compound & symmetry & method & result & experiment \\
\hline
orthorhombic ZnInCrS4 & #74 & r2SCAN meta-GGA & pressure coefficient of the band gap dE_g/dP 3.7 meV/GPa; computed ∂Eg/∂(ln V) -0.32 eV; fractional change in magnetic moment per fractional change in volume 0.38; bulk modulus under hydrostatic loading 85.0 GPa & - \\
CsH & Pm-3m & r2SCAN+rVV10 & pressure coefficient of the band gap dE_g/dP -21.0 meV/GPa; computed ∂Eg/∂(ln V) 0.33 eV; computed direct-gap volume deformation potential aV 0.33 eV; bulk modulus under hydrostatic loading 15.7 GPa & bulk modulus 14.2 GPa (8-coordinate, high-pressure phase) \\
triclinic C12H11N3OS & #2 & r2SCAN+rVV10 & pressure coefficient of the band gap dE_g/dP -73.3 meV/GPa; computed ∂Eg/∂(ln V) 1.00 eV; computed direct-gap volume deformation potential aV 1.01 eV; bulk modulus under hydrostatic loading 13.7 GPa & - \\
iridarsenite (IrAs2) & - & r2SCAN meta-GGA & pressure coefficient of the band gap dE_g/dP 7.6 meV/GPa; computed ∂Eg/∂(ln V) -1.27 eV; computed direct-gap volume deformation potential aV -3.74 eV; bulk modulus under hydrostatic loading 167 GPa & - \\